Compound  Space group  Case  Functional  Result
TiB3N4  Pm  -  HSE06  average DOS within approximately ±0.2 eV of the Fermi level 0.134 states/eV per atom
Au2Ge2Y  I4/mmm, #139  lattice parameters set to YPd2Ge2 values  r²SCAN  average DOS within approximately ±0.2 eV of the Fermi level 0.227 states/eV per atom
ordered Mg0.5Zn0.5Ag  P4/mmm, #123  -  HISS+SOC  average DOS within approximately ±0.2 eV of the Fermi level 0.214 states/eV per atom
AlCuRu  P4/nmm, #129  -  LDA (VWN)  average DOS within approximately ±0.2 eV of the Fermi level 0.747 states/eV per atom
AgCuIr2  P4/mmm, #123  lattice parameters set to RuIr2Cu values  HSEsol  average DOS within approximately ±0.2 eV of the Fermi level 1.046 states/eV per atom; ⟨v_F⟩ 4.297 10⁵ m/s
Bi2O2Te (bismuth oxytelluride)  I4/mmm, #139  (001) biaxial strain, ε = +0.8%  PBEsol  average DOS within approximately ±0.2 eV of the Fermi level 0.057 states/eV per atom; E_strain 1.345 meV atom⁻¹; ⟨σ_∥⟩ (tension positive) 1.355 GPa
AlBaMgSn2  I-4m2, #119  -  PBEsol+SOC  average DOS within approximately ±0.2 eV of the Fermi level 0.392 states/eV per atom
PdW8  I4/mmm, #139  -  WC  average DOS within approximately ±0.2 eV of the Fermi level 0.837 states/eV per atom
CGe3  P3m1, #156  (10-10) biaxial strain, ε = -0.8%  GFN1-xTB (tight binding)  average DOS within approximately ±0.2 eV of the Fermi level 0.136 states/eV per atom; E_strain 1.047 meV atom⁻¹; ⟨σ_∥⟩ (tension positive) -1.103 GPa
C4Nb2TaTi  Pmm2, #25  -  PBEsol  average DOS within approximately ±0.2 eV of the Fermi level 0.340 states/eV per atom; modulus of rigidity (Hill average) 226.3 GPa; E_VRH 547.5 GPa; Poisson's ratio from the Hill-averaged bulk and shear moduli 0.210; polycrystalline longitudinal sound velocity 8.299 km s⁻¹; transverse wave speed c_T in a polycrystalline solid 5.030 km s⁻¹
Al2LiTi3  Cmmm, #65  -  PBEsol  average DOS within approximately ±0.2 eV of the Fermi level 1.066 states/eV per atom; modulus of rigidity (Hill average) 41.44 GPa; E_VRH 108.8 GPa; intraband plasma frequency ω_p (isotropic average) 3.856 eV; ρ_0λ averaged over transport directions 10.72 10⁻¹⁶ Ω m²; Poisson's ratio from the Hill-averaged bulk and shear moduli 0.313
La3OSn  Pm-3m, #221  (001) biaxial strain, ε = +1.6%  WC  average DOS within approximately ±0.2 eV of the Fermi level 1.058 states/eV per atom